PBEsol run on TiFe6Ge6 in P6/mmm finished: net magnetic moment = 0.81 μB/atom
PET-OMat-S (machine-learned potential) run on NbWVSi6 in I4mm finished: elastic constant C44 = 166.9 GPa, Poisson's ratio (Hill average) = 0.211, longitudinal speed of sound in a polycrystal = 7.244 km/s, transverse speed of sound in a polycrystal = 4.384 km/s, elastic Debye temperature = 601.5 K